crystal, symmetry, case, theory, result
half-Heusler ZrPdGe, F-43m, "(110) surface, 8.6 Å film", MACE-MPA-0+D3(BJ) (machine-learned potential), surface energy 1.97 J/m2
ZrTi2V2N5, I4/mmm, -, optB88-vdW, theoretical band-gap energy 0.00 eV
Ba3In2P4, C2/c, "point defect Ga_In, 1 in 8", SevenNet-0+D3(BJ) (machine-learned potential), energy of substitution -0.24 eV
Zr3Ge, P1, "neutral point defect Zr_i, 32-atom cell", hybrid DFT (HSE06), DOS near EF (about ±0.4 eV) 0.652 states/eV per atom